DFT results

compound & system & functional & shortest bond from adsorbate F to surface Ti [Å] & largest change in C-F bond length on adsorption [Å] & largest change in C-C bond length on adsorption [Å] \\
\hline
hexafluorobutadiene adsorbed on chlorinated rutile TiO2(110), with 2.6 terminal Cl and 2.6 bridging Cl per nm² & molecular adsorption, coverage 0.87 nm⁻² & r2SCAN+rVV10 & 2.29 & 0.038 & -0.019 \\